Simulation summary

alpha-cristobalite SiO₂ (101) surface carrying 4.9 × 10¹⁴ single silanols/cm², band of the rock of CH3 bonded to C (the 4th highest in wavenumber of 5 such; one mode per cell) at the reacting site after the step O-SiMe3* + [AlMe2(OiPr)]2 → O-Al2Me3(OiPr)2* + SiMe4 (earlier: SiMe3(NMe2) binds at O-H and loses NMe2 as HNMe2), 1.6 nm² cell | PBEsol (remark: not checked against measurements; the product may have lower forms; rough, from few k-points) | infrared intensity (per cell, summed over both in-plane directions) 12 km/mol